Formula	Theory	Remark	Vibrational thermal conductivity at 100 K in the Allen–Feldman model [W m-1 K-1]	Vibrational thermal conductivity at 150 K in the Allen–Feldman model [W m-1 K-1]	Vibrational thermal conductivity at 200 K in the Allen–Feldman model [W m-1 K-1]	Vibrational thermal conductivity at 250 K in the Allen–Feldman model [W m-1 K-1]	Vibrational thermal conductivity at 400 K in the Allen–Feldman model [W m-1 K-1]	Vibrational thermal conductivity at 500 K in the Allen–Feldman model [W m-1 K-1]
glassy Ta–La–O (26 at.% Ta, 3.6 at.% La and 70.4 at.% O)	r²SCAN+rVV10	a learned potential made the glass; this method failed its lab check; its conductivities tend to be low	0.352	0.466	0.547	0.606	0.707	0.740
glassy GeSiPTe (atomic ratio Ge:Si:P:Te = 26:7:14:53)	r²SCAN+rVV10	a learned potential made the glass; this method failed its lab check; its conductivities tend to be low	0.124	0.130	0.132	0.133	0.134	0.134